Compound, Theory, Result
filled skutterudite ThFe4P12, GW (G0W0 from r2SCAN), Z_VBM 0.78
NbCoSn half-Heusler, GW (G0W0 from r2SCAN), "Z_VBM 0.69; computed Eg (with SOC) 1.14 eV; computed direct gap Eg,dir with spin-orbit coupling included 1.57 eV"